Calculated properties

1. NiCs₂F₆ in Fm-3m: DFT (PBE) density 3.85 g/cm³, energy above competing phases -123 meV/atom, cohesive energy 3.70 eV/atom
2. Ti₂O in Pnnm: r2SCAN meta-GGA density 5.14 g/cm³, energy above competing phases 5 meV/atom, cohesive energy 6.04 eV/atom, states at Fermi level 0.29 per eV per atom [experimental value: Ti2O (hexagonal, P-3m1): density = 5 g/cm³ (X-ray density)]